Simulation summary

PBEsol gives CsRb4CuSb2 (R-3m) a computed band gap of 0.82 eV.
PBEsol predicts that a K substitutional on Sr in cubic BaSrMgTaO6 (F-43m, No. 216) (1/4 substitution) has a density of states within about 0.4 eV of the Fermi level of 0.758 states/eV per atom.
PBEsol+DMFT gives a (001)-oriented slab of Co2Pt (ca. 11 Å thick, outermost cobalt exchanged for iron) a largest lasting moment of a d shell in the paramagnet of 2.724 μB and a largest instantaneous moment of a d shell of 2.902 μB.
TASK predicts that a P substitutional on S (next to 2 Cu and 1 V) in orthorhombic RbCu2VS4 (Ama2, No. 40) (1/16 substitution) has a net spin moment of the cell of 1 μB.
HSE06 predicts that an Au substitutional on Rh in tetragonal VRh2Ga (P4/mmm, No. 123) (1/16 substitution) (remark: doubtful: the cells may differ in a second way, such as a distortion that only some of them made, so their differences needn't come from the stated change) has a density of states within about 0.4 eV of the Fermi level of 0.382 states/eV per atom.
rev-vdW-DF2 gives a neutral Cd vacancy defect (site 1 of 3) in triclinic Cd3Zn3STe5 (P1, No. 1) (24-atom host supercell, chemical potentials taken from the elemental phases) (remark: doubtful: it includes the strain energy of another functional's geometry) a formation energy of 2.05 eV.
r²SCAN+D3(BJ) predicts that a neutral Hg interstitial in CdHg4Zn3Te8 (Cmm2) (32-atom cell) (remark: doubtful) has a net spin moment of the cell of 0.116 μB and a largest spin moment on one atom of 0.033 μB.
r²SCAN gives Mo substituting for Au in δ-AuSn (P63/mmc) (1 in 16) a lattice constant a of 4.327 Å, a lattice constant c of 5.629 Å, a mean distance from the doped site to its 8 nearest neighbours of 2.792 Å and a change in volume per atom of -0.827 %.
PBEsol gives tetragonal MgLaRhSi2(100) (I-4m2, No. 119) (t_film = 6.2 Å) a surface energy of 1.57 J/m².
HSE06 predicts that tetragonal CaLaZn(110) (I4mm, No. 107) (t_film = 7.6 Å) has a density of states within about 0.2 eV of the Fermi level of 0.645 states/eV per atom.
r²SCAN gives the (100) surface of Sr2Pd2Ga (Fdd2) (7.6 Å film) a density of states within about 0.2 eV of the Fermi level of 0.698 states/eV per atom.
HSE06 predicts that a Co substitutional on Zn (site 1 of 2) in alpha-Zn3V2O8 (1/6 substitution) has a substitution energy of -0.26 eV.